DFT-LDA predicts that neutral V_Mo (site 2 of 2) in Mo2N3Ru (Cc) (36-site supercell, all Δμ = 0 relative to the elemental phases) (remark: doubtful: it includes the strain energy of another functional's geometry) has an E_f of 1.70 eV.
hybrid DFT (HSE06) predicts that Mg substituting for Si (site 2 of 7) in GeSi11 (Pmm2) (1 in 22) has a computed largest eigenvalue gap in the neighborhood of the Fermi level of 0.818 eV and a computed energy gap between occupied and unoccupied states of 0.818 eV.
DFT (r2SCAN) gives the (100) O4TiW surface (Pmn2_1) (film 7.1 angstroms in thickness) a surface energy γ of 1.60 J/m^2.
DFT-LDA predicts that L11 CuPt has a density of states within about 0.2 eV of the Fermi energy of 0.429 states/eV per atom and a mean magnitude of the group velocity on the Fermi surface of 7.401 10⁵ m/s.